DFT results

Q: What does r2SCAN+rVV10 give for TlAsO2 in Pbcm?
A: The heat of formation is -1.15 eV per atom.